DFT results

(101)-oriented tetragonal Lu2CoGa4Ge2 surface [I4/mmm], without spin polarization / DFT (r2SCAN) / surface energy 1.26 J/m²
(111)-oriented orthorhombic Nb5Ir7 surface [Pmm2] / DFT (r2SCAN) / surface energy 2.57 J/m²
(110)-oriented monoclinic Mg2GaSbN4 surface [Pc] / DFT (r2SCAN) (remark: may be polar) / surface energy 1.55 J/m²
(01-12)-oriented rhombohedral Zr2NiAl3 surface [R-3m] / DFT (r2SCAN) / surface energy 2.02 J/m²